With r2SCAN with HSE06 band edges, we obtain for Ni2In on ZnO(000-1) (remark: this method failed its lab check) an electron barrier height of -0.01 eV and a hole barrier height of 2.51 eV.

Calculations on I4/m Zr5Te4(110) on Fm-3m Ir(100) with r2SCAN+rVV10 yield a work of separation (WoS) of 2.87 J m⁻², a minimum interfacial distance of 2.56 angstrom and a ΔΦ (Zr$_{5}$Te$_{4}$ relative to Ir) of -2.08 eV.